DFT results

At the PW6B95-D3(BJ)//ωB97X-D3(BJ) level, the gas-phase ligand exchange TiCpCl3 + Al(CH3)3 → Ti(CH3)Cl3 + Al(CH3)2Cp (remark: not checked against measurements; a lower saddle may exist) shows an enthalpy of the singlet transition state for step 2 of 2 relative to the separated reactants at 298 K of 115.1 kJ/mol.

At the ωB97M-V/C-PCM//B3LYP-D4 level, Ge–Ge bond scission in Ge(GeH3)2(OH)-GeH3 (Ge cluster model) by aqueous OH⁻ in the presence of N(CH3)4⁺ (extra explicit H2O: 3, etchant: 1 mol/L, preassociated, pathway: direct, no adduct) (remark: this method missed its lab check) shows a G_rel of the reactant complex (RC) at 25 °C, with the infinitely separated reactants set to zero of 1.7 kJ/mol, a free energy at 25 °C of the bond-cleaved intermediate with a new group on the centre, relative to the isolated reactants of 34.6 kJ/mol, a relative Gibbs energy of TS2 (hydrogen transfer, 25 °C, separated reactants as zero) of 71.5 kJ/mol and a Gibbs free energy of the product complex relative to the separated reactants at 25 °C of 6.9 kJ/mol.

At the r²SCAN+rVV10 level, one He atom in GeSe in non-crystalline form (at one cell's bottleneck, in a ring of 11 Ge and 8 Se atoms, centred 2.29 Å from the nearest atom of the undisturbed glass, closest contact He to Ge 2.53 Å) (remark: a learned potential made the glass) shows a site-to-site jump distance across the barrier of 4.2 Å, a greatest start-to-end displacement of an atom of the glass matrix in the activated hop of 0.5 Å, an activation energy for that single hop out of the shallower well (coarser computational settings) of 0.21 eV and a hopping barrier for that one jump from its deeper minimum, using coarser settings of 0.33 eV.

According to r²SCAN, an O atom (bonded to 2 Ga and 1 Zn at 1.82 to 1.91 Å) in In-Ga-Zn oxide (amorphous, 1:2:1 metal atomic ratio) (melt-quench model no. 8, without defects) (remark: such values missed their lab check; a learned potential made the glass) has a ¹⁷O quadrupole coupling C_Q (eQV_zz/h) of 5.98 MHz and a η (EFG) of 0.58.

At the ωB97M-V//ωB97X-D3(BJ) level, the gas-phase abstraction IrH(PF3)4 + NH2 → Ir(PF3)4 + NH3 shows an Eckart tunneling coefficient of the highest-lying transition state at 100 °C of 1, an Eckart tunneling coefficient of the highest-lying transition state at 200 °C of 1, an Eckart tunneling coefficient of the highest-lying transition state at 300 °C of 1 and an Eckart tunneling coefficient of the highest-lying transition state at 400 °C of 1.

According to r²SCAN+rVV10, the etch step (*Si)2(*SiCl)SiCl + Cl(g) → (*Si)2SiCl2 + *SiCl• (Cl• breaking the Si-Si dimer bond; biaxially strained by +2%) on silicon (100)-(2×1) with a single chlorine on each dimer atom (lateral cell area of 1.23 nm²) (remark: not checked against measurements; without the halogen atom's spin-orbit coupling) has a binding energy of the reactant on the surface before reaction (negative if bound) of -0.30 eV and an energy change from the separated reactants to the product of -1.80 eV.

According to r²SCAN on HSE06 geometries, Mn on Y's site in cubic Y2O3 (charge +1, spin 3/2, on the Y site with 6 O at a mean 2.28 Å, about S6 symmetry, nucleus: Mn with 6 O at 1.99 to 2.00 Å, part of the defect and with the most spin) has a net spin within the atom's Voronoi cell of 3.016 electrons.

According to RPBE ΔSCF on r²SCAN+rVV10 geometries, an O atom (bonded to C) of intact adsorbed COS on bare Ru(0001) surface (coverage 0.99 × 10¹⁴ cm⁻²) (remark: not checked against measurements; at best metastable, as a reacted form is lower) has a BE(O 1s) + Φ(adsorbate-free surface) − BE(O 1s, O bonded to C in COS gas) of -2.73 eV.